{"formula": "orthorhombic Sc4Sb2AsTe", "sg": "Cmmm", "xc": "HSE06", "frequency of the lowest Γ-point optical mode (negative values denote imaginary frequencies) [cm-1]": 74.03}
{"formula": "tetragonal YCuTl5", "sg": "P4/mmm", "xc": "HSE06", "frequency of the lowest Γ-point optical mode (negative values denote imaginary frequencies) [cm-1]": 43.73}